Calculated properties

With r²SCAN ΔSCF on r²SCAN+rVV10 geometries, we obtain for a surface In atom (bonded to 4 O, and to C of the adsorbate; 1.1 Å below the adsorbate-free surface's top heavy atom) beside intact adsorbed AlMe3 on pristine surface of amorphous InGaZnO₄ (adsorbed at a surface density of 0.86 × 10¹⁴ per cm²) (remark: its lab check passed, but had no case like this; one small patch, and a learned potential made the glass; at best metastable, as a reacted form is lower) an In 3d5/2 binding energy shift relative to the substrate peak of -0.01 eV, an initial-state contribution to the substrate-referenced indium 3d5/2 binding-energy shift of -0.07 eV and a final-state relaxation term in BE(In 3d5/2) − BE(substrate In 3d5/2) of 0.06 eV.